DFT results

Task: estimate the HISS result for a near-interface V_S–F defect in an a-HfO<sub>2</sub>/ML WS<sub>2</sub> stack (located in the single layer of WS<sub>2</sub>, 1.5 Å off interface #1) (remark: one site in one model; shallow levels aren't counted; includes a wider rearrangement of the stack; its depth differs with its charge).
Answer: stable charge with the Fermi level at the VBM of monolayer WS2 1 e and stable charge with the Fermi level at the CBM of monolayer WS2 -2 e